DFT results

Calculations on trigonal Si₆Ge₅C (P31m) with HSE06 yield an energy of mixing from SiC and SiGe in the P63mc structure of 121.8 meV/atom.